Calculated properties

We ran r2SCAN+rVV10 on the Bᵢ defect in Ge₄SeS₃ (space group P1̄, No. 2) (atomically ordered alloy) (remark: the spin is unsure; a lower state may be missing; this charge state isn't settled) and found that its B site-projected magnetic moment inside the PAW augmentation sphere, defect charge +2 is 0.05 Bohr magnetons and its B site-projected magnetic moment inside the PAW augmentation sphere, defect charge -2 is 0.09 Bohr magnetons.